Simulation summary

Formula & Space group & Case & Method & Remark & Result & measured \\
\hline
Fe2CoNiB4 & Cm & - & DFT-PBEsol & doubtful: it relaxed to a cell whose proportions differ from the given one's by over 8% & magnetic moment per atom 0.2 μB/atom & - \\
Ce2S2Te & P-3m1, trigonal & using the Lu2S2Te cell parameters & DFT-r2SCAN & - & magnetic moment per atom 0.4 μB/atom & - \\
Cs2NaTiCl6 & Fm-3m & at 1.5 GPa & DFT-r2SCAN & - & magnetic moment per atom 0.1 μB/atom & - \\
33R-SiC & R3m & -2.4% biaxial strain in the (10-10) plane & DFT-HSE06 & - & theoretical minimum direct band gap 4.084 eV & unstrained SiC (3C, F-43m): smallest direct gap 6.0 eV (298 K) \\